half-Heusler ZrCoSb (space group F-43m), at 300 K by DFT-r2SCAN -> lattice heat conductivity 26 W/m·K, lattice thermal conductivity κl in the absence of isotopic disorder 27 W/m·K, lattice contribution to the thermal conductivity with 100 nm grains 17 W/m·K, phonon thermal diffusivity Dph 12 mm²/s, isochoric heat capacity per unit volume 2.08 MJ/(m³ K), heat-capacity-weighted anharmonic linewidth-to-frequency ratio in percent 0.44; vs lab value: thermal conductivity 21 W/(m K) (half-Heusler, 298 K)
MgSO4·H2O (space group C2/c) by DFT-r2SCAN -> vibrational Helmholtz energy A_vib at 50 K 144 meV/atom, vibrational Helmholtz energy A_vib at 100 K 143 meV/atom, vibrational Helmholtz energy A_vib at 200 K 137 meV/atom, vibrational Helmholtz energy A_vib at 298 K 126 meV/atom, vibrational Helmholtz energy A_vib at 600 K 65 meV/atom, vibrational Helmholtz energy A_vib at 1000 K -61 meV/atom
BiAsSe3 (space group P2_1/m), CB electrons by HSE06+SOC -> S (300 K, doping 1e+18 cm⁻³) -362 μV/K, S (300 K, doping 1e+19 cm⁻³) -188 μV/K, S (300 K, doping 1e+20 cm⁻³) -102 μV/K, S (300 K, doping 1e+21 cm⁻³) -23 μV/K
CsCuO2 (space group Cmcm) by DFT-r2SCAN -> highest polar longitudinal optical phonon frequency 710 cm-1
Hg3TeS2 (space group Cc), hole-type charge carriers by r2SCAN+SOC (remark: The undoped crystal's own electrons and holes change the coefficient by 10 μV/K or more up to 10¹⁹ per cm³ at 300 K, up to 10²⁰ at 600 K and up to 10²⁰ at 900 K, and the second set's often at heavier doping and lower temperature too. Those values, of which some even have their sign reversed, hang on the gap, and on giving electrons and holes the same relaxation time. r2SCAN usually makes a gap too narrow) -> maximum power factor divided by relaxation time at room temperature with a Seebeck coefficient magnitude of at least 100 μV/K 5.8 ×10¹⁰ W/(m K² s)
NiPS3 (space group R-3) by r2SCAN+rVV10 -> isochoric specific heat capacity (298 K) 0.570 J/g·K
La2TeF4 (space group R-3m) by DFT-r2SCAN -> cell volume per atom 18.1 Å^3/atom
Nb2Ir2GaSb (space group I-42d), temp. 600 K by DFT-r2SCAN -> cubic force at classical thermal amplitudes (% of harmonic) 17, percentage of the inverse lifetime of heat-carrying phonons due to four-phonon collisions 7, 100 × κC/(κP + κC) 4